crystal, symmetry, system, theory, remark, result
"4H-SiC:As (P63mc, [As] = 3.0×10²¹ cm⁻³, 6.25% of Si sites)", -, "periodic neutral impurity centers of 3m symmetry, pseudo-cubic site with a first shell of 4 C, pristine r2SCAN lattice vectors, non-SOC calculation", LAK on r2SCAN geometries, "not checked against measurements; another form is close in energy, and other methods may prefer it", shift on doping of the lowest level into which the conduction band edge splits -0.200 eV; spectral weight of the lowest level into which the conduction band edge splits 81 %; shift on doping of the second-lowest level into which the conduction band edge splits 0.045 eV; spectral weight of the second-lowest level into which the conduction band edge splits 13 %
amorphous InGaZnO4 quenched at 3 K/ps, -, "Ga atom (neighbours O at 1.79, 1.80 and 1.87 Å; nearest metal Zn at 2.87 Å; 1.6 Å from the defect) with the most spin in its sphere at an O vacancy (charge +1; the missing O was bonded to 2 In, 1 Ga and 1 Zn; nearest metals Ga at 1.6 Å, Zn at 2.0 Å, In at 2.1 Å, In at 2.5 Å and Zn at 3.3 Å)", LAK on r2SCAN geometries, a learned potential made the glass; this form is never the stable one in HSE06, net s spin on the atom (in its PAW sphere) 0.031 electrons; net p spin on the atom (in its PAW sphere) 0.072 electrons; net d spin on the atom (in its PAW sphere) 0.014 electrons
the reaction CO* → C* + O* on Al/Ir-terminated IrAl(110), -, -, rev-vdW-DF2, -, C-O distance in the transition state (breaking bond) 1.79 Å; magnitude of the transition state's imaginary frequency (rigid slab) 472 cm-1; net Bader charge on the adsorbate in the transition state -1.47 e; zero-point correction to the forward barrier -0.09 eV
amorphous In-Ga-Zn oxide (In:Ga:Zn = 1:2:1), -, "Zn atom (neighbours O at 1.88, 1.99, 2.05 and 2.10 Å; nearest metal Ga at 2.92 Å; 3.76 Å from the defect) at interstitial H (charge +1; as a hydroxyl; nearest metals Ga at 2.4 Å, Ga at 2.4 Å, Ga at 2.7 Å, Ga at 2.8 Å and Ga at 3.2 Å)", LAK ΔSCF on r2SCAN geometries, "not checked against measurements; a learned potential made the glass; includes a lasting rearrangement of the glass; without the cell's charged background, about 0.2 eV higher per unit of positive charge", core-level Zn 2p binding-energy shift (relative to its element's mean in the defect-free film) 0.17 eV
bare monoclinic HfO2(-111), -, "reaction MoF6 → MoF5* + F* (dissociative adsorption), 1.31 nm² cell", ωB97M-V//r2SCAN+rVV10, not checked against measurements; a further reaction gives a lower product, reaction energy (from the separated reactants to the product) -3.75 eV
Mo(110) (clean surface), -, "reaction Mo(NMe2)4 → C8H23MoN4* + H* (by C-H scission; Mo(NMe2)4 = tetrakis(dimethylamido)molybdenum), cell footprint 1.12 nm²", RPBE//r2SCAN+rVV10, r2SCAN+rVV10 missed its lab check on barriers; other bonds change too; the adsorbed molecule has a nearly broken bond, activation barrier (from the adsorbed state) 0.41 eV
BH2Cl adsorbed on Ni(111), -, -, detailed balance with unit sticking on RPBE//rev-vdW-DF2, the same calculation in rev-vdW-DF2 missed its lab check on binding energies, log10 of the desorption rate constant in s⁻¹ (200 °C) 6.2; log10 of the desorption rate constant in s⁻¹ (300 °C) 8.1; log10 of the desorption rate constant in s⁻¹ (400 °C) 9.4
In-Ga-O in the amorphous phase (In:Ga at. ratio 1:5), -, "Ga atom (bonded to 4 O at 1.83 to 1.89 Å) (the 3rd highest in coupling of 3 such), quenched sample no. 1, free of defects", LAK on r2SCAN geometries, such values missed their lab check; a learned potential made the glass, quadrupole coupling C_Q of ⁷¹Ga -12.6 MHz
gaseous CrCp⁻, -, "septet, anion of: (cyclopentadienyl)chromium", r2SCAN-D4//ωB97X-D3(BJ), "the quintet is spin-contaminated, so the true gap may differ much", electronic energy of the quintet relative to the septet 0.73 eV
Ga-Zn-O in the amorphous phase (Ga:Zn at. ratio 2:1), -, "O atom (bonded to 1 Ga and 2 Zn; 3.99 Å from the defect) at interstitial H (charge -1; as a hydroxyl; nearest metals Ga at 2.5 Å, Ga at 2.5 Å, Zn at 2.9 Å, Ga at 3.0 Å and Ga at 3.2 Å)", HSE06 on r2SCAN geometries, "such values missed their lab check; a learned potential made the glass; metals trap two of the electrons, and in HSE06 such forms are almost never as stable as charge +1; includes a lasting rearrangement of the glass", quadrupole coupling C_Q of ¹⁷O 5.24 MHz
isolated neutral F–Sr diatomic system, -, "pair energy minus the sum of the isolated-atom energies, lowest state found", scalar-relativistic PBE0, not checked against measurements, interaction energy (0.15 Å apart) 11263.4 eV; interaction energy (0.2 Å apart) 6605.4 eV; interaction energy (0.25 Å apart) 4191.0 eV; interaction energy (0.3 Å apart) 2754.6 eV; interaction energy (0.35 Å apart) 1875.5 eV; interaction energy (0.4 Å apart) 1321.3 eV
isolated neutral In–I diatomic system, -, "pair energy minus the sum of the isolated-atom energies, lowest state found", scalar-relativistic PBE0, not checked against measurements, interaction energy (1.4 Å apart) 54.35 eV; interaction energy (1.5 Å apart) 36.20 eV; interaction energy (1.6 Å apart) 23.86 eV; interaction energy (1.8 Å apart) 9.329 eV; interaction energy (2 Å apart) 2.167 eV; interaction energy (2.2 Å apart) -1.317 eV
α-cristobalite SiO2(101) with 4.9 single silanols per nm², -, "C atom (bonded to 2 H, and to O and Si of the surface) of intact adsorbed CH2, coverage 0.61 per nm²", HSE06 ΔSCF on r2SCAN+rVV10 geometries, "its lab check passed, but had no case like this; at best metastable, as a reacted form is lower", "core-level C 1s binding energy (from the vacuum level of the adsorbate-free surface, calibrated to one measured line) 291.47 eV"
4H-silicon carbide, -, "S hopping between interstitial positions, path: the lowest for long-range travel within one plane, charge 0", HSE06, not checked against measurements, migration barrier 1.43 eV
the gas-phase dissociative electron attachment e⁻ + WO2F → WOF⁻ + O, -, -, PBE0-D3(BJ)//ωB97X-D3(BJ), not checked against measurements; a ground state's spin is unsure, thermochemical threshold energy at 0 K 5.36 eV
isolated neutral P–Ba diatomic system, -, lowest-energy spin-unrestricted solution found, scalar-relativistic Hartree-Fock, unlike r2SCAN's, net number of unpaired spins (0.25 Å apart) 5; net number of unpaired spins (0.3 Å apart) 1; net number of unpaired spins (0.35 Å apart) 3; net number of unpaired spins (0.4 Å apart) 3; net number of unpaired spins (0.6 Å apart) 3; net number of unpaired spins (1 Å apart) 1
the reaction Cu(dmap)2* → Cu(CH3N(CH3)CH2C(CH3)O)(dmap)* + H* on Al-terminated θ-CuAl2(001) precovered with 15.9 Al per nm², -, "1.83 nm² cell, dmap: 1-dimethylamino-2-propoxide", r2SCAN+rVV10//rev-vdW-DF2, the same calculation in rev-vdW-DF2 missed its lab check on clean surfaces' barriers, "energy of the transition state relative to the gas-phase reactant -2.79 eV; energy of the transition state less that on the clean surface, both relative to the gas 0.45 eV"
Cu2O(100) with 5.6 bridging OH/nm² (model of native copper oxide), -, "Mo(C6H6)2 adsorbed, in-plane cell area 1.43 nm², pressure of the gas 10 Pa", transition-state theory on r2SCAN+rVV10, not checked against measurements; a structure isn't fully relaxed, "log10 of the equilibrium fractional coverage by the intact molecule, ignoring reactions (250 °C) -4.0"
CH2CNCH2* → CH2CN* + CH2* on Si-terminated NiSi2(111), -, -, rev-vdW-DF2, -, N-C distance in the transition state (breaking bond) 2.03 Å; magnitude of the transition state's imaginary frequency (rigid slab) 380 cm-1; net Bader charge on the adsorbate in the transition state -1.06 e; zero-point correction to the forward barrier -0.09 eV
the gas-phase dissociative ionization e⁻ + SiMe3(StBu) → SiMe2(StBu)⁺ + CH3 + 2 e⁻, -, -, r2SCAN-D4//ωB97X-D3(BJ), not checked against measurements, thermochemical threshold energy at 0 K 9.38 eV
reaction Ru(C2H5)Cp(CO)2* + H* → RuCp(CO)2* + C2H6* on Ru(10-15), -, -, RPBE//rev-vdW-DF2, a much lower path may exist, activation barrier from the separately adsorbed reactants 1.09 eV
In-Ga-O in the amorphous phase (In:Ga at. ratio 1:1), -, "In atom (with a share of the trapped electrons; neighbours O at 2.13, 2.14, 2.16, 2.31 and 2.61 Å; nearest metal In at 2.96 Å; 3.09 Å from the defect) at interstitial H (charge -1; as a hydroxyl; nearest metals In at 2.4 Å, In at 2.5 Å, Ga at 2.8 Å, In at 2.9 Å and In at 3.0 Å)", r2SCAN ΔSCF, "not checked against measurements; a learned potential made the glass; it may ionize in a larger cell; metals trap two of the electrons, and in HSE06 such forms are almost never as stable as charge +1; includes a lasting rearrangement of the glass; without the cell's charged background, about 0.2 eV higher per unit of positive charge", core-level In 3d binding-energy shift (relative to its element's mean in the defect-free film) -0.65 eV
F⁻-assisted hydrolysis of the Si–O bond in Si(OSiH3)(OH)2-OSiH3 (SiO2 cluster model) in aqueous solution, -, "3 extra explicit H2O, [etchant] = 1 M, associative pathway", PBE0-D3(BJ)/SMD//B3LYP-D4, this method missed its lab check; the change with temperature is unreliable, "log10 of the Eyring rate per bond in s⁻¹ (80 °C, 1 mol/L of etchant) 0.0"
bilayer of H-MoSTe (S-Mo-Te from the bottom) on MoSe2 midway between AbA BcB and AbA CaC stacking, -, "stacking written from the bottom layer up, anion sites capitalized, lattice mismatch fully accommodated by strain", HSE06-D3(BJ) on r2SCAN+rVV10 geometries, "not checked against measurements; sensitive to the layer spacing, which this method didn't relax", energy relative to AbA BcB stacking 35.91 meV per unit cell
Cu atom adsorbed on the Al/Cu-terminated C2/m-CuAl(100) surface, -, "ideally cut from the bulk at the most stable terminating plane, unit-cell β of 125°", PBEsol + transition-state theory with r2SCAN vibrations, the same calculation in r2SCAN missed its lab check on pure metals' adatoms; a lower path may exist; a lower form of the defect may exist; this ideal face wouldn't be stable in equilibrium, "log10 of the defect's own diffusion coefficient in cm²/s at 300 °C (across [0-10]) -11.3; log10 of the surface mass-transport diffusivity δD in cm³/s at 100 °C (across [0-10], stoichiometric crystal) -35.4; log10 of the surface mass-transport diffusivity δD in cm³/s at 300 °C (across [0-10], stoichiometric crystal) -25.8; log10 of the surface mass-transport diffusivity δD in cm³/s at 400 °C (across [0-10], stoichiometric crystal) -23.2"
amorphous Al2O3 film surface with an areal OH density of 7.2/nm², -, "reaction C2F3O2* + H* → CF3COOH at a full inhibitor layer of CF3COOH (bound by CF3COOH + OH* → C2O2F3* + H2O; 3.6 per nm²), cell footprint 1.11 nm²", rev-vdW-DF2//r2SCAN+rVV10, r2SCAN+rVV10 missed its lab check on layers' densities and losses; one patch of a glass that a learned potential made; the slab has a lower form, activation barrier 0.82 eV; reaction energy (to the adsorbed products) 0.72 eV; reaction energy (to the separated products) 1.46 eV; desorption energy of the gaseous product 0.75 eV
alpha-titanium, P63/mmc, substitutional Au atom (Au_Ti), PBEsol, this method missed its lab check, change in formation energy at a hydrostatic volume change of -1.5% -14 meV; change in formation energy at a hydrostatic volume change of +1.5% 15 meV; change in formation energy at -2% biaxial strain in the (001) plane -62 meV; change in formation energy at +2% biaxial strain in the (001) plane 67 meV; change in formation energy at -1% strain under uniaxial stress along [100] -11 meV; change in formation energy at +1% strain under uniaxial stress along [100] 9 meV
bare (100) face of TiN, -, "tricarbonyl(trimethylenemethane)ruthenium adsorbed on a full inhibitor layer of thiophene (bound by thiophene → C4H3S* + ½ H2; 3.9 per nm²), cell footprint 1.78 nm²", transition-state theory on optB88-vdW//r2SCAN+rVV10, not checked against measurements; with estimated vibrations, Arrhenius activation energy of molecular desorption (250 °C) 0.87 eV; log10 of the rate constant of molecular desorption in s⁻¹ (150 °C) 8.9; log10 of the rate constant of molecular desorption in s⁻¹ (250 °C) 10.9; log10 of the rate constant of molecular desorption in s⁻¹ (350 °C) 12.3
orthorhombic Pd3B, Pnma, -, optB88-vdW//rev-vdW-DF2, not checked against measurements; counts from a falsely ferromagnetic state of an element, energy of formation -0.2 eV per atom
wurtzite AlN with Ga on 4.17% of the cation sites and Y on 4.17% of the cation sites, -, "stress-free, one quasi-random Al44Ga2Y2N48 cell", r2SCAN+rVV10, -, density 3.527 g/cm³; effective polar phonon frequency (perpendicular to c) 652 cm-1; effective polar phonon frequency (along c) 594 cm-1
surface reaction CH2CHC_ads → CHCHC_ads + H_ads on single-crystal Rh(211), -, -, rev-vdW-DF2, this method missed its lab check, activation barrier from the adsorbed reactant 0.32 eV
GaAs (F-43m) with Cd on 1.56% of the Ga sites (3.4×10²⁰ cm⁻³), -, "periodic array of neutral dopants, at the undoped r2SCAN lattice, no spin-orbit coupling", LAK on r2SCAN geometries, not checked against measurements, "band velocity relative to the undoped band's (corrected for the array's band folding, at the Fermi surface) 0.93; spectral weight kept by the unfolded band (at the Fermi surface) 84 %; share of the band on Cd (at the Fermi surface) 3.3 %; share of the band on the replaced atom before doping (at the Fermi surface) 0.4 %"